Simulation summary

[r2SCAN+rVV10] free-standing Hf0.5Zr0.5O2 slab (parent phase: polar orthorhombic Pca21, orientation: (111), cation layers: 3), polar axis c, Hf and Zr in alternate planes, in-plane lattice relaxed, with areas as cut, bare (remark: not checked against measurements): effective coordination number in cation layer 1 (counted from the polarization's positive face) = 5.7, effective coordination number in cation layer 2 (counted from the polarization's positive face) = 6.7, effective coordination number in cation layer 3 (counted from the polarization's positive face) = 5.7
[r2SCAN + T-matrix and Boltzmann transport] rhombohedral IGZO [R3m, no. 160], oxygen monovacancy (V_O), ordered model, O site with 1 Ga and 3 Zn neighbors, q = +2, without phonon-carrier scattering, isotropic average (remark: this method missed its lab check on dopants that give free carriers; the defect's scattering is probably a little low; the real, disordered material conducts heat much less well; a lower structure may have been missed; this charge state may not be the stable one): threshold defect concentration (lowering the lattice thermal conductivity at 300 K by 10%) = 2.3e+19 cm⁻³, threshold defect concentration (lowering the lattice thermal conductivity at 300 K by 50%) = 5.1e+20 cm⁻³